Calculated properties

Compound & Case & Functional & Result \\
\hline
Ge(100)-(2×1), with one H on each dimer atom & reaction Ge-H* + SiH3Cl → Ge-SiH3* + HCl, 1.28 nm² cell & r2SCAN+rVV10 & length of the new Si-Ge bond in the product 2.37 Å \\
Si(001)-(2×1) with all other surface sites capped by Cl & reaction SiCl2(g) → SiCl2* (addition to dangling bonds; the Si atom bridges the two sites) at the two atoms of one dimer (bare Ge and bare Ge), 2.36 nm² slab cell & r2SCAN+rVV10 & Si–Ge bond distance in the final state (FS) for the shorter of the two new bonds 2.36 Å; longer of the two new Si-Ge bond distances in the product 2.36 Å \\